First-principles data

With r²SCAN, we obtain for an O atom (bonded to 2 In and 1 Zn; 2.02 Å from the defect) at interstitial H (charge +1; as a hydroxyl; nearest metals Zn at 2.4 Å, Zn at 2.4 Å, Zn at 2.4 Å, Ga at 2.4 Å and In at 2.7 Å) in a-InGaZnO4 at a low density of 5.53 g/cm³ (remark: such values missed their lab check; a learned potential made the glass) a ¹⁷O QCC (C_Q) of 4.26 MHz and an EFG tensor asymmetry of 0.37.